Calculated properties

compound & space group & system & method & theoretical smallest direct gap [eV] \\
\hline
GeSi$_2$ & C2/m & ε = +3% along [100], all other strain components zero & HSE06@PBE & 0.849 \\